First-principles data

- hafnium zirconate (Pc, #7), S atom occupying an O lattice site (SO), polar ortho. phase, Hf and Zr (001) planes stacked alternately, O site of coordination number 3, net charge +2, C1 defect symmetry: r2SCAN bond length S-O (at the defect) 1.696 Å, net spin moment 0 μB